CoFe (space group R-3m, No. 166); rSCAN; magnetic moment per atom 2.4 Bohr magnetons per atom [experimental value: CoFe (CuZn type, Pm-3m): saturation moment per atom = 2.35 μB (0 K, ordered state)]